First-principles data

compound & space group & system & method & average P–Ge bond length (3 bonds of the defect P, 64-site supercell, single k-point) [Å] \\
\hline
diamond-cubic Ge & No. 227 & phosphorus–vacancy pair (P$_{Ge}$–V$_{Ge}$), at the measured lattice, charge -3, C3v symmetry & DFT-HSE06 & 2.384 \\